- Ba2SrTlO in P4/mmm: LDA volume 29 Å³ per atom
- chalcopyrite silver aluminum disulfide, at 1 GPa: HSE06 lattice constant a 5.712 Å, lattice constant c 10.32 Å, density 3.926 g/cm³, mean distance to the nearest neighbour 2.328 Å, shortest distance from S to its first shell of neighbours 2.250 Å, longest distance from S to its first shell of neighbours 2.560 Å [measured: AgAlS2 (chalcopyrite, I-42d) at ambient pressure: a = 5.707, c = 10.28 Å (298 K), density = 3.94 g/cm³]
- alpha-Sr2VO4 in I4/mmm: LDA density of states within about 0.2 eV of the Fermi level 0.326 states/eV per atom, spin polarisation near the Fermi level 81.05 %, largest spin moment on one atom 0.697 μB
- KAlSiO4 in I-4, -1.5% biaxial strain in the (001) plane: r²SCAN0 computed band gap 7.5 eV
- TiPdPb in F-43m: HSE06 energy of formation -0.4 eV per atom
- AgNaIn2Te4 in Pmm2: HSE06 computed band gap 1.0 eV
- MgLa3Ru in Pm-3m: HSE06 density of states within about 0.2 eV of the Fermi level 0.598 states/eV per atom
- RePtSe2Te2 in P-3m1: r²SCAN+rVV10 net moment 0.3 μB per atom
- Ga5AlAs4Sb2 in P3m1, -2.4% biaxial strain in the (0001) plane: r2SCAN strain normal to the (0001) plane 0.891 %
- trimanganese silicide in P6_3/mmc, on the lattice of Mn3Ge: LDA density of states within about 0.2 eV of the Fermi level 1.631 states/eV per atom, spin polarisation near the Fermi level 24.51 %, largest spin moment on one atom 0.605 μB [measured: unstrained Mn3Si (DO3, Fm-3m): ordered moment = 1.72 μB (for Mn, B site)]
- Ti3MoC4 in I4/mmm: r²SCAN+SOC computed band gap 0.0 eV
- La4GeSi3 in Pmm2, +0.75% biaxial strain in the (001) plane: PET-MAD-S 1.6 (machine-learned potential) energy relative to the unstrained cell 1.100 meV/atom, mean in-plane stress, positive in tension 0.906 GPa